Al2SiTe in I-42d, No. 122 / hybrid DFT (HSE06) / theoretical Eg: 1.59 eV
Hg2MgSe5Zn2 in I-4m2, No. 119 / hybrid DFT (HSE06) / theoretical Eg: 1.33 eV
Co4Ir2Pt in Imm2, No. 44, (100) slab, thickness t = 5.2 Å / DFT-LDA / theoretical Eg: 0.00 eV
Zr3ZnIn2 in P4/mmm, (110) surface, 4.4 Å film / DFT (r2SCAN) / theoretical Eg: 0.00 eV
Cu2SnTe3 in Imm2, No. 44, (100) slab, thickness t = 4.3 Å / r2SCAN+SOC / theoretical Eg: 0.47 eV
La6PS5 in C2/m, No. 12, (010) slab, thickness t = 18.6 Å / N12 / theoretical Eg: 0.00 eV
Nb2S6Se4Sn3 in Cm, No. 8, two-dimensional crystal, layer number N = 1 / rev-vdW-DF2 (remark: doubtful: the gap is so narrow that the bands may be crossed or inverted) / theoretical Eg: 0.05 eV
GeRhRuTa in I-4m2, No. 119, (100) slab, thickness t = 4.0 Å / hybrid DFT (HSE06) / theoretical Eg: 0.00 eV
GeLa3N, (100)-oriented slab, thickness: approx. 10 Å, indexing: ordered cell, substitution: Lu for outermost La / HSE12s / theoretical Eg: 0.00 eV
GeSi5W3 in I4mm, No. 107, (110) slab, thickness t = 4.6 Å / hybrid DFT (HSE06) / theoretical Eg: 0.00 eV
I3Y in R-3, No. 148 / HSE12s / theoretical Eg: 3.96 eV
K4PdAs2 in R-3m, (0001) surface, 9.2 Å film / hybrid DFT (HSE06) / theoretical Eg: 0.00 eV
MoNbW in C2/m, No. 12, (001) slab, thickness t = 9.0 Å / HISS+SOC / theoretical Eg: 0.00 eV
Ag2Al2SSe3 in C2, No. 5, (100) slab, thickness t = 16.3 Å / SCAN / theoretical Eg: 1.94 eV
SbScTe in Pnma, No. 62 / hybrid DFT (HSE06) / theoretical Eg: 0.33 eV
SnTa5, (010)-oriented slab, slab thickness ca. 14 Å, Miller indices {110} in the underlying cubic lattice, Nb substitution at the outermost Ta positions / hybrid DFT (HSE06) / theoretical Eg: 0.00 eV
MnPSe4 in C2/m, No. 12, two-dimensional crystal, layer number N = 1 / HSE12s / theoretical Eg: 0.00 eV
MnFe2Co3 in P4/mmm, (110) surface, 8.0 Å film / PBEsol+DMFT / theoretical Eg: 0.00 eV
CdO6Sn2Zn in R3, No. 146 / B1WC / theoretical Eg: 2.54 eV
Ge2NbO6Y in Amm2, No. 38 / HISS / theoretical Eg: 4.55 eV
KNb3O9Rb2 in P3m1, No. 156 / hybrid DFT (HSE06) / theoretical Eg: 4.13 eV
Ca3Cu4Si2 in C2/m, (010) surface, 6.0 Å film / DFT (PBEsol) / theoretical Eg: 0.00 eV
TiNb2Mn3 in P4/mmm, (110) surface, 4.2 Å film / mBEEF (remark: doubtful) / theoretical Eg: 0.00 eV
BiPtSe in P213, No. 198, (001) slab, thickness t = 9.7 Å / r2SCAN+SOC / theoretical Eg: 0.00 eV; vs experiment: bulk BiPtSe (pyrite type): band gap = 0 eV (a metal, no gap)
RuTaZr, (110)-oriented slab, ca. 11 Å thick, outermost ruthenium exchanged for iron / DFT (PBEsol) / theoretical Eg: 0.00 eV
Al8Co4Ir3Rh in P4/mmm, No. 123 / BEEF-vdW / theoretical Eg: 0.00 eV
BaCu4P2 in C2/m, No. 12 / HSEsol+SOC / theoretical Eg: 0.00 eV
O8SiTi2Zr in Cmmm, No. 65, (100) slab, thickness t = 9.5 Å / hybrid DFT (HSE06) / theoretical Eg: 3.08 eV
SSb2W in C2/m, No. 12, (110) slab, thickness t = 9.4 Å / DFT (PBEsol) / theoretical Eg: 0.00 eV
CdP2Rb4 in R-3m, No. 166 / hybrid DFT (HSE06) / theoretical Eg: 1.26 eV
Ag2TeS3 in Cc, (010) surface, 11.4 Å film / HISS+SOC / theoretical Eg: 2.83 eV
Ba7CaSr4 in P-3m1, No. 164, (10-10) slab, thickness t = 5.8 Å / HSE03 / theoretical Eg: 0.00 eV